Computed values

beta-InSe
functional: r2SCAN+rVV10
lattice parameter a: 4.016 Å
c: 17.02 Å
experiment: a = 4.005, c = 16.64 Å

ZrTa₂AlC₂ (zirconium tantalum aluminum carbide) (No. 194), neutral Oᵢ center, 48-atom simulation cell
functional: HSE
remark: doubtful: the average over energy may be far from the value at the Fermi level itself, and can even change the other way
electronic DOS in a window of about ±0.4 eV centered on the Fermi energy: 0.230 states/eV per atom

VMo₂CrN₄ (vanadium molybdenum chromium nitride) (No. 187), (11-20)-oriented surface, 4.1 Å thick film
functional: r²SCAN
remark: doubtful
electronic DOS in a window of about ±0.2 eV centered on the Fermi energy: 0.580 states/eV per atom

Cr₃HfTi₂N₆ (chromium hafnium titanium nitride) (No. 156)
functional: r²SCAN
lattice parameter a: 3.033 Å
c: 14.47 Å

La₂Pd₃AgGe₄ (lanthanum palladium silver germanide) (No. 115)
functional: HSE
electronic DOS in a window of about ±0.4 eV centered on the Fermi energy: 0.387 states/eV per atom

CoRhAs2 (Pmn21)
functional: LDA
electronic DOS in a window of about ±0.4 eV centered on the Fermi energy: 0.568 states/eV per atom

intermetallic Sc₄PtCu₂Al(11-20) surface (No. 166), 11.5 Å thick film
functional: HISS
electronic DOS in a window of about ±0.2 eV centered on the Fermi energy: 0.546 states/eV per atom

CuC₄N₂H₄Cl₂ (No. 12), atomically thin sheet, 1 layer thick
functional: r2SCAN+D3(BJ)-ATM
magnetic moment per atom: 0.08 μ_B/atom